compound, symmetry, case, measured, functional, result
CaLa2Se4, I-42d, -, -, Boltzmann equation in r²SCAN+rVV10, "r2SCAN BTE coherent share of κ_lat at 300 K 14.50 %; κL,max/κL,min at 300 K (r2SCAN, BTE) 1.03; lattice thermal conductivity along the least conductive direction at 300 K (BTE, r2SCAN) 1.49 W/m·K; mean phonon Γ/ω at 300 K (r2SCAN BTE) 1.73 %; average lattice thermal conductivity at 300 K from the Boltzmann transport equation with r2SCAN 1.51 W/m·K; orientationally averaged lattice contribution to the thermal conductivity for a crystallite size of 50 nm at 300 K (vdW-corrected r2SCAN) 1.1 W/m·K"
Cs2TlMoF6, Fm-3m, (331) face, -, r²SCAN+U, E_surf 0.30 J m-2
Ba4TiO6, R-3c, -, -, r2SCAN meta-GGA, ρ 5.99 g/cc; E_compound − E_competing phases 70 meV atom⁻¹; atomization energy per atom 5.73 eV/atom
zinc-blende ZnS, F-43m, -, "thermal conductivity = 26.6 W/(m K) (cubic, single crystal, 298 K)", Boltzmann equation in r²SCAN, "r2SCAN BTE coherent share of κ_lat at 300 K 1.08 %; κL,max/κL,min at 300 K (r2SCAN, BTE) 1.00; lattice thermal conductivity along the least conductive direction at 300 K (BTE, r2SCAN) 36.04 W/m·K; mean phonon Γ/ω at 300 K (r2SCAN BTE) 1.78 %; average lattice thermal conductivity at 300 K from the Boltzmann transport equation with r2SCAN 36.04 W/m·K; r²SCAN κl,avg at T = 300 K and grain size d = 20 nm 4.53 W/m·K"